Simulation summary

the reaction CH3NH* → CH2NH* + H* on Ru(10-15) by r²SCAN+rVV10//rev-vdW-DF2 (remark: not checked against measurements) → ΔE$_{r}$ (each adsorbed species calculated separately) -0.27 eV
bare Ir(111), reaction BH3 → BH2* + H* (dissociative adsorption), 1.02 nm² cell by r²SCAN+rVV10 (remark: not checked against measurements; other bonds change too) → energy change on going from the separated reactants to the product -3.33 eV